HSE06 gives Cu2MnSiS3Se in Cm, no. 8 a magnetic moment per atom of 0.6 Bohr magnetons per atom.
PBEsol gives Co2MnGa in P4/mmm (started as P4/mmm (form 2)) a magnetic moment per atom of 1.0 Bohr magnetons per atom. In the lab, Co2MnGa (phase not stated) shows a saturation moment per atom of 1 μB (low temperature compared to Tc, SQUID magnetometry).
PBEsol predicts that Nb2Co3Ag2 in R3m, no. 160 has a magnetic moment per atom of 0.4 Bohr magnetons per atom.
HSE06 predicts that La6IrO12 in R-3, no. 148 (+3% biaxial strain in the (0001) plane, other dimensions held) has a magnetic moment per atom of 0.2 Bohr magnetons per atom.